Computed values

rev-vdW-DF2 run on Sn2AsP (R3m) finished: net magnetization = 0.00 μ_B/atom
DFT-r2SCAN run on Ca1 H6 Ir1 Rb1 (F-43m, #216) finished: average volume per atom = 12.8 Å3/atom
r2SCAN+rVV10 run on Br1 I1 N2 Si2 (Pc, #7) finished: theoretical density = 4.01 g/cm3, energy above the lowest-energy combination of other phases = 38 meV/atom, atomization energy per atom = 4.71 eV per atom
DFT-HSE06 run on Ca1 Ge1 Sr1 (Pnma, #62) finished: computed band gap = 0.87 eV
DFT-r2SCAN run on TiPd2 (Immm) finished: planar-surface αs = 47 %, −ε1/ε2 at 633 nm = 0.00, optical reflectance for 633 nm light = 47 %, daylight transmittance at a film thickness of 10 nm = 19 %, variation of reflectance R with polarisation at 633 nm = 6 points, ratio of the second-largest to the largest principal plasma energy = 0.81
DFT-PBEsol run on Be1 La1 Pd3 (Pm-3m, #221) finished: heat of formation = -0.62 eV per atom
r2SCAN+rVV10 run on CaCN2 (R-3m) finished: orientation-averaged dn/dp = 6.00 10⁻³ per GPa, highest AO figure of merit for longitudinal acoustic waves = 2.50 10⁻¹⁵ s³/kg, maximum Brillouin figure of merit n⁷p²/(ρv) = 535.4 10⁻⁹ m² s/kg
DFT-PBEsol run on SrNi4Ga (P-6m2) finished: average volume per atom = 14.5 Å3/atom
DFT-r2SCAN run on Sn1 Ta3 (Pm-3n, #223) finished: superconducting gap variation over the Fermi surface (r2SCAN) = 21 %, ξ_clean (r²SCAN) = 4 nm, intrinsic London penetration depth calculated with r²SCAN = 88 nm, electron–phonon coupling constant times mean square phonon energy in r2SCAN = 381 meV², Allen-Dynes logarithmic average frequency ωln calculated with the r2SCAN functional = 10.6 meV
DFT-r2SCAN run on Cu1 Rb2 S4 Ta1 (Fddd, #70) finished: theoretical density = 3.95 g/cm3, atomization energy per atom = 4.43 eV per atom
r2SCAN+rVV10 run on ThSbTe (Immm) finished: net magnetization = 0.00 μ_B/atom
DFT-r2SCAN run on Al1 In1 Pt1 (F-43m, #216) finished: planar-surface αs = 21 %, −ε1/ε2 at 633 nm = 3.60, optical reflectance for 633 nm light = 88 %, daylight transmittance at a film thickness of 10 nm = 60 %, variation of reflectance R with polarisation at 633 nm = 0 points, ratio of the second-largest to the largest principal plasma energy = 1
r2SCAN+D4 run on bismuth triiodide (BiI3) (Pnma, #62) finished: electron density-of-states effective mass = 1.77 m₀, closest approach in energy of the next band to the lowest conduction band in the vicinity of the CBM = 0.00 eV, lightest principal electron mass = 0.25 m₀, effective electron mass mn* in the direction of largest mass = 4.18 m₀, energy separation to the next conduction band at the CBM = 0.12 eV, hole DOS mass = 3.87 m₀
DFT-r2SCAN run on Au4 Rb1 Th1 (P6/mmm, #191) finished: average volume per atom = 27.9 Å3/atom
DFT-HSE06 run on Bi2 Ge1 Se4 (R-3m, #166) finished: computed smallest direct band-gap energy Eg,dir = 0.86 eV
DFT-r2SCAN run on O4 Sn1 Ti1 (Pc, #7) finished: net magnetization = 0.00 μ_B/atom
DFT-r2SCAN run on Fe1 Nb1 Rh2 (P4/mmm, #123) finished: net magnetization = 0.00 μ_B/atom
r2SCAN+rVV10 run on Ge2 O6 Ti1 (P-31m, #162) finished: energy above the lowest-energy combination of other phases = 65 meV/atom
DFT-r2SCAN run on As1 Au1 Li1 (F-43m, #216) finished: planar-surface αs = 37 %, −ε1/ε2 at 633 nm = 1.47, optical reflectance for 633 nm light = 70 %, daylight transmittance at a film thickness of 10 nm = 65 %
r2SCAN+rVV10, under hydrostatic pressure run on cubic thallium iodide finished: bulk modulus from hydrostatic compression = 23 GPa
DFT-r2SCAN run on thallium(I) arsenate (Tl3AsO4) (P63, #173) finished: effective hole mass mh* along the direction of largest mass = 2.37 m₀, energy separation between the highest and second-highest valence bands at the VBM k-point = 0.23 eV, smallest direct gap between the first and second conduction bands near the band edge = 0.66 eV, minimum VB1–VB2 splitting over states near the VBM = 0.02 eV
r2SCAN+D4 run on lutetium oxychloride (LuOCl) (P4/nmm, #129) (remark: without LO-TO splitting) finished: ω_max(Γ) = 562 cm-1
r2SCAN, for the best-conducting or the mean polarisation run on B1 Ir1 Na1 (P4/nmm, #129) (remark: above a zero of ε1 at 1.36 eV that is too damped to count) finished: ħω_p of the lowest plasmon (most conductive polarisation or polarisation average) = 8.82 eV
DFT-HSE06 run on Cu2 S4 Ti1 Tl2 (P42/mcm, #132) finished: computed band gap = 1.81 eV
DFT-r2SCAN run on Li1 Te2 (P-3m1, #164) finished: heat of formation = -0.26 eV per atom
r2SCAN, static, by perturbation theory run on Mo3O9·H2O (Cm) finished: static Kurtz–Perry coefficient dKP = 23.94 pm/V, zero-frequency NLO coefficient d for co-polarized fields, maximized over direction = 35.17 pm/V
DFT-r2SCAN run on As1 Ru3 Sb2 Zr3 (P-62m, #189) finished: heat of formation = -0.69 eV per atom
r2SCAN+rVV10 run on Bi1 Mn1 Mo1 Te4 (R3m, #160) finished: net magnetization = 0.00 μ_B/atom
DFT-r2SCAN run on Ba1 Na2 O1 S4 U1 (Imm2, #44) finished: theoretical density = 4.12 g/cm3, atomization energy per atom = 4.58 eV per atom
DFT-r2SCAN run on lithium hexafluoroplatinate(IV) (Li2PtF6) (P-31m, #162) finished: theoretical density = 5.77 g/cm3, atomization energy per atom = 3.91 eV per atom; vs experiment: Li2PtF6 (Na2SnF6 type, P21/c): density 5.33 g/cm³ (direct density measurement)
DFT-HSE06 run on Cl3 Ge1 H3 O1 (R3, #146) finished: computed band gap = 4.03 eV
DFT-HSE06 run on I2 In1 Li3 Te2 (R-3m, #166) finished: computed smallest direct band-gap energy Eg,dir = 1.22 eV